Simulation summary

crystal, case, theory, remark, net Sc GPC at 100 °C [atoms/nm²], net Sc GPC at 200 °C [atoms/nm²]
"thermal ALD of ScSi on Sc/Si-terminated ScSi(010) (axes c < a < b) from Sc(N(CH3)2)3, then SiCl4, then H2", "doses: 10 Pa for 2 s then 100 Pa for 10 s then 100 Pa for 10 s, with 5 s purges", a mean-field microkinetic model on optB88-vdW//rev-vdW-DF2 (worse than guessing on published processes), "this model missed its lab check; the model has no silicide that is richer in Si; growth from the precursor alone may be false; the model has no sink for the precursor's carbon, so any that stays limits growth; some by-products' volatility is assumed; saturation is unsure, as dense layers rebuild the surface; no growth of ScSi, with solid C favoured; that may be false, as this functional puts deposition too far uphill", 0.00, 0.00